Simulation summary

orthorhombic RhCu3 in Cmmm, #65, +0.75% biaxial strain parallel to (001) by DFT (LDA) → calculated energy band gap 0.00 eV